First-principles data

* KAg2NbSe4 (Ama2): r2SCAN+rVV10 theoretical density 4.74 g/cm³, E_compound − E_competing phases 20 meV atom⁻¹, crystal binding energy relative to isolated atoms 3.83 eV per atom